DFT results

monoclinic HgSnAs2 in Cm, no. 8 was studied in GGA-PBEsol (remark: doubtful: it relaxed to a cell whose proportions differ from the given one's by over 8%), where its formation energy equals 0.04 eV/atom.